First-principles data

HfCrN$_{2}$ (P3m1)
functional: DFT-PBE
density of electronic states g(E) within roughly 0.2 eV on either side of the Fermi level: 0.534 states/eV per atom
mean Fermi speed: 3.728 10⁵ m/s
spin polarisation in the vicinity of the Fermi level: -13.49 %
maximum local spin moment: 1.957 μB

ordered ZrS$_{0.5}$Se$_{0.5}$Te (P3m1)
functional: PBE+D3(BJ)
density of electronic states g(E) within roughly 0.2 eV on either side of the Fermi level: 0.225 states/eV per atom

ordered CuMnAs$_{0.5}$Sb$_{0.5}$ (P4mm)
functional: DFT-PBE
remark: not the ground state
density of electronic states g(E) within roughly 0.2 eV on either side of the Fermi level: 0.609 states/eV per atom
spin polarisation in the vicinity of the Fermi level: -38.54 %
maximum local spin moment: 3.465 μB

Mo (molybdenum), under uniaxial strain of +2.4% in the [111] direction
functional: DFT-PBE
density of electronic states g(E) within roughly 0.2 eV on either side of the Fermi level: 0.631 states/eV per atom
mean Fermi speed: 7.854 10⁵ m/s
E$_{strain}$: 7.303 meV/atom
σ$_{uniaxial}$ (tensile > 0): 5.781 GPa

CoNiB$_{2}$ (P2$_{1}$/m)
functional: DFT-PBE
density of electronic states g(E) within roughly 0.2 eV on either side of the Fermi level: 0.466 states/eV per atom

Ta3MoS6 (R3)
functional: DFT (r2SCAN)
remark: doubtful: the average over energy may be far from the value at the Fermi level itself, and can even change the other way
density of electronic states g(E) within roughly 0.2 eV on either side of the Fermi level: 0.543 states/eV per atom

Mo₂ReS₅Se, nanosheet
functional: DFT-PBE
density of electronic states g(E) within roughly 0.2 eV on either side of the Fermi level: 0.441 states/eV per atom

ordered Hf$_{0.5}$Zr$_{0.5}$SeTe (P2/m), under uniaxial strain of -2.4% in the [001] direction
functional: DFT (LDA)
density of electronic states g(E) within roughly 0.2 eV on either side of the Fermi level: 0.171 states/eV per atom